Compound & Space group & Theory & Mean atomic volume [Å^3/atom] \\
\hline
Sr$_{2}$PAt & R$\bar{3}$m, no. 166 & PET-MAD-S 1.6+D3(BJ) (machine-learned potential) & 35.9 \\